Simulation summary

tetragonal Rh5Ru (space group No. 123) was studied in r2SCAN, where its mass density equals 12.45 g/cm3, its average nearest-neighbour interatomic distance equals 2.669 Å, its cell parameter a equals 2.682 Å, its unit-cell parameter c equals 11.41 Å and its avg. NN distance at the Ru site (12 neighbors) equals 2.667 Å.
Within r2SCAN, trigonal RbZnBiF6 (space group No. 149) is found to have a mass density of 4.548 g/cm3, an average nearest-neighbour interatomic distance of 2.159 Å, a cell parameter a of 5.821 Å and an avg. NN distance at the Zn site (6 neighbors) of 2.044 Å.
hexagonal Ru2Cu (space group No. 194) was studied in r2SCAN, where its mass density equals 11.16 g/cm3, its average nearest-neighbour interatomic distance equals 2.600 Å, its cell parameter a equals 2.663 Å, its unit-cell parameter c equals 12.87 Å and its avg. NN distance at the Ru site (12 neighbors) equals 2.642 Å.
rhombohedral Pb4HgSTe4 (space group No. 160) was studied in r2SCAN, where its mass density equals 6.260 g/cm3, its average nearest-neighbour interatomic distance equals 2.949 Å, its cell parameter a equals 4.515 Å, its unit-cell parameter c equals 70.85 Å and its avg. NN distance at the Pb site (4 neighbors) equals 3.112 Å.
rhombohedral Ba6MgZnO8 (space group No. 155) was studied in r2SCAN, where its mass density equals 5.763 g/cm3, its average nearest-neighbour interatomic distance equals 2.317 Å, its cell parameter a equals 7.948 Å, its unit-cell parameter c equals 16.46 Å, its average distance d_avg from Zn to the 3 nearest atoms equals 1.880 Å and its average distance d_avg from Mg to the 3 nearest atoms equals 1.883 Å.
tetragonal In2CuO4 (space group No. 130) was studied in r2SCAN (remark: not the ground state), where its mass density equals 7.042 g/cm3, its average nearest-neighbour interatomic distance equals 1.995 Å, its cell parameter a equals 7.663 Å, its unit-cell parameter c equals 5.738 Å and its avg. NN distance at the In site (4 neighbors) equals 2.180 Å.
monoclinic Mg2AuInSe4 (space group No. 8) was studied in HSE06, where its mass density equals 5.181 g/cm3, its average nearest-neighbour interatomic distance equals 2.560 Å, its cell parameter a equals 15.51 Å, its b lattice parameter equals 4.254 Å, its unit-cell parameter c equals 7.451 Å and its lattice parameter β (conventional cell) equals 118.1 deg.
Within r2SCAN, ZrCuAg2 (space group I4/mmm) is found to have a mass density of 8.980 g/cm3, an average nearest-neighbour interatomic distance of 2.866 Å, a cell parameter a of 4.177 Å, a unit-cell parameter c of 7.853 Å and an avg. NN distance at the Cu site (12 neighbors) of 2.896 Å.
Within HSE06, tetragonal LiZnAs (space group No. 129) is found to have a mass density of 4.637 g/cm3, an average nearest-neighbour interatomic distance of 2.581 Å, a cell parameter a of 4.032 Å, a unit-cell parameter c of 6.488 Å and an avg. NN distance at the Li site (9 neighbors) of 2.951 Å. Measurements on LiZnAs (zincblende, F-43m) find a density of 4.58 g/cm³.
orthorhombic BAl3P3Sb (space group No. 25) was studied in r2SCAN, where its mass density equals 3.167 g/cm3, its average nearest-neighbour interatomic distance equals 2.311 Å, its cell parameter a equals 3.787 Å, its b lattice parameter equals 3.796 Å, its unit-cell parameter c equals 11.18 Å and its avg. NN distance at the B site (4 neighbors) equals 2.170 Å.
monoclinic Nb2VMo (space group No. 5) was studied in PBEsol, where its mass density equals 8.723 g/cm3, its average nearest-neighbour interatomic distance equals 2.680 Å, its average distance d_avg from V to the 8 nearest atoms equals 2.730 Å and its average distance d_avg from Nb to the 8 nearest atoms equals 2.763 Å.
Within r2SCAN, hexagonal CaInAl (space group No. 189) is found to have a mass density of 4.045 g/cm3, an average nearest-neighbour interatomic distance of 2.979 Å, a cell parameter a of 7.686 Å, a unit-cell parameter c of 4.378 Å and an avg. NN distance at the In site (12 neighbors) of 3.281 Å.